DFT results

Task: estimate the GFN1-xTB (tight binding) result for SnGe2Si5 (space group I-42m).
Answer: atomic volume 23.6 Å³/atom

Task: estimate the DFT-PBEsol result for the (101) surface of HgGa2Po4 (space group I-42m) (11.0 Å film).
Answer: ionization potential (IP) 4.63 eV

Q: What does DFT (r2SCAN) give for the (110) surface plane of Rh8Ti (space group I4/mmm) (t_film = 17.1 Å)?
A: The D(E) averaged from about 0.2 eV below to about 0.2 eV above EF is 1.266 states/eV per atom.

Task: estimate the DFT-PBEsol result for a neutral Cr vacancy in YCr4Cu3O12 (space group Im-3) (40-atom cell).
Answer: D(E) averaged from about 0.4 eV below to about 0.4 eV above EF 0.459 states/eV per atom, spin polarization near the Fermi level 48.62 %, cell spin magnetic moment 6.443 μB and largest local spin magnetic moment μ_spin 1.677 μB

Q: What does DFT-PBEsol give for the neutral Vac(Ga) defect in GaZnRh4Sc2 (space group P4/mmm) (32-atom supercell, elemental reference states)?
A: The formation enthalpy is 4.18 eV.

Q: What does SevenNet-l3i5 (machine-learned potential) give for Pb5STeSe3 (space group Imm2)?
A: The ΔHf is -0.52 eV atom⁻¹.

Q: What does DFT (r2SCAN) give for In substituting for Ru (14-fold site) in Ru2PtNiAl4 (space group P4mm) (1 in 8)?
A: The energy of substitution is 1.82 eV.

Task: estimate the hybrid DFT (HSE06) result for the (100) surface of Cu2GeS3 (space group Imm2) (5.6 Å film).
Answer: ionization potential (IP) 5.67 eV

Q: What does hybrid DFT (HSE06) give for the (010) surface plane of In2Te (space group Cmcm) (t_film = 6.5 Å)?
A: The workfunction is 4.54 eV.

Task: estimate the DFT (r2SCAN) result for the (110) surface plane of Cu8Cr (space group I4/mmm) (t_film = 10.8 Å).
Answer: surface energy σ 1.72 J m-2

Q: What does DFT (r2SCAN) give for RuHf2Si2 (space group C2/m)?
A: The lattice parameter a is 9.918 Å, the unit-cell edge length b is 3.994 Å and the c-axis lattice parameter is 9.424 Å.

Task: estimate the DFT-PBEsol result for Al4Fe5Cr (space group P4/mmm).
Answer: D(E) averaged from about 0.2 eV below to about 0.2 eV above EF 1.032 states/eV per atom, spin polarization near the Fermi level -55.35 % and largest local spin magnetic moment μ_spin 0.751 μB

Q: What does TM give for a neutral V vacancy (site 2 of 3) in ZrV3Mo2N6 (space group P3m1) (48-atom cell)?
A: The D(E) averaged from about 0.4 eV below to about 0.4 eV above EF is 0.519 states/eV per atom.

Q: What does hybrid DFT (HSE06) give for the (001) surface plane of CsO4Br (space group I41/amd) (t_film = 14.8 Å)?
A: The theoretical min. direct gap is 5.899 eV.

Q: What does HISS give for the (110) surface of K2Pd3Se4 (space group Fmmm) (5.5 Å film) (remark: doubtful: it includes the strain energy of another functional's geometry)?
A: The surface energy σ is 0.68 J m-2.

Q: What does DFT (r2SCAN) give for AlAuMgCa (space group C2/m)?
A: The theoretical band gap is 0.00 eV.

Q: What does BEEF-vdW give for In3NPSb (space group Cm)?
A: The D(E) averaged from about 0.4 eV below to about 0.4 eV above EF is 0.139 states/eV per atom.

Task: estimate the DFT (r2SCAN) result for Au substituting for Rh in CeRhIn5 (space group P4/mmm) (1 in 4) (remark: doubtful: it includes the strain energy of another functional's geometry).
Answer: energy of substitution 0.89 eV

Q: What does DFT (r2SCAN) give for the Os(Ru) defect in Ru2SrO6 (space group P-31m) (1/6 substitution) (remark: doubtful: the cells may be in different spin or electronic states, so their differences needn't come from the stated change)?
A: The energy of substitution is -2.50 eV.

Task: estimate the DFT (r2SCAN) result for the Pd(Pt) defect in PtFe3 (space group R-3m) (1/8 substitution).
Answer: lattice parameter a 8.319 Å, c-axis lattice parameter 2.612 Å, avg. dopant–NN distance (8 neighbors) 2.564 Å and atomic volume change ΔΩ/Ω0 -0.173 %

Task: estimate the DFT-PBEsol result for GaInSSe (space group P2/m).
Answer: atomic volume 23.4 Å³/atom

Task: estimate the DFT-PBEsol result for LiSc2BiO6 (space group R3).
Answer: K0 112 GPa

Task: estimate the rev-vdW-DF2 result for LaZr7Si4 (space group C2) (middle pair) (remark: doubtful: it includes the strain energy of another functional's geometry).
Answer: binding energy Eb of the defect pair (negative for attraction) -0.190 eV

Q: What does DFT (r2SCAN) give for Zn substituting for Hg (next to 4 Te) in Cd2HgSeTe2 (space group P3m1) (25% Zn)?
A: The theoretical energy gap between occupied and unoccupied states is 0.000 eV.